Computed values

K3Nb3O6(BO3)2 (P31m) by DFT-r2SCAN => powder d_eff 8.87 pm/V, maximum second-order NLO coefficient d for co-polarized fundamental and SH waves 16.8 pm/V, Miller's delta 0.305 pm/V
BiAgCaF6 (P42nm, tetragonal) by DFT-r2SCAN => powder d_eff 0.55 pm/V, maximum second-order NLO coefficient d for co-polarized fundamental and SH waves 1.28 pm/V, Miller's delta 0.152 pm/V